Computed values

r²SCAN+rVV10 predicts that HfSnSe4 (C2/m, monoclinic) has a mean atoms-in-molecules (AIM) charge on Hf of 2.11 e, a mean atoms-in-molecules (AIM) charge on Sn of 1.38 e and a mean atoms-in-molecules (AIM) charge on Se of -0.87 e.

r²SCAN gives KNbF6 (P42/mcm) a mean atoms-in-molecules (AIM) charge on K of 0.93 e, a mean atoms-in-molecules (AIM) charge on Nb of 3.17 e and a mean atoms-in-molecules (AIM) charge on F of -0.68 e.

r²SCAN predicts that MgGa3Sn (Pmmn) has a mean atoms-in-molecules (AIM) charge on Mg of 1.51 e, a mean atoms-in-molecules (AIM) charge on Ga of -0.50 e and a mean atoms-in-molecules (AIM) charge on Sn of -0.01 e.

r²SCAN gives EuNi2Cu3 (P6/mmm, hexagonal) a mean atoms-in-molecules (AIM) charge on Eu of 1.32 e, a mean atoms-in-molecules (AIM) charge on Ni of -0.32 e and a mean atoms-in-molecules (AIM) charge on Cu of -0.23 e.

r²SCAN+rVV10 gives BiIn4Te3 (I4/mmm) a mean atoms-in-molecules (AIM) charge on Bi of -0.36 e, a mean atoms-in-molecules (AIM) charge on In of 0.61 e and a mean atoms-in-molecules (AIM) charge on Te of -0.69 e.

r²SCAN predicts that Zr3NbN3 (Cmcm, orthorhombic) has a mean atoms-in-molecules (AIM) charge on Zr of 1.76 e, a mean atoms-in-molecules (AIM) charge on Nb of 0.51 e and a mean atoms-in-molecules (AIM) charge on N of -1.93 e.

r²SCAN predicts that Y4RhIr (C2/c, monoclinic) has a mean atoms-in-molecules (AIM) charge on Y of 1.34 e, a mean atoms-in-molecules (AIM) charge on Rh of -2.23 e and a mean atoms-in-molecules (AIM) charge on Ir of -3.11 e.

r²SCAN gives Sc2CoPd (P4/mmm, tetragonal) a mean atoms-in-molecules (AIM) charge on Sc of 1.52 e, a mean atoms-in-molecules (AIM) charge on Co of -1.28 e and a mean atoms-in-molecules (AIM) charge on Pd of -1.76 e.

r²SCAN predicts that Hf2Ga (I4/mcm, tetragonal) has a mean atoms-in-molecules (AIM) charge on Hf of 0.77 e and a mean atoms-in-molecules (AIM) charge on Ga of -1.55 e.

r²SCAN predicts that Ca3Al (Pnma, orthorhombic) has a mean atoms-in-molecules (AIM) charge on Ca of 1.14 e and a mean atoms-in-molecules (AIM) charge on Al of -3.41 e.

r²SCAN gives TiTaC (C2/m, monoclinic) a mean atoms-in-molecules (AIM) charge on Ti of 1.37 e, a mean atoms-in-molecules (AIM) charge on Ta of 0.64 e and a mean atoms-in-molecules (AIM) charge on C of -2.01 e.

r²SCAN+rVV10 gives C8H16CuN4O2 (P-1, triclinic) a mean atoms-in-molecules (AIM) charge on N of -1.28 e, a mean atoms-in-molecules (AIM) charge on H of 0.05 e, a mean atoms-in-molecules (AIM) charge on Cu of 1.10 e, a mean atoms-in-molecules (AIM) charge on C of 0.72 e and a mean atoms-in-molecules (AIM) charge on O of -1.27 e.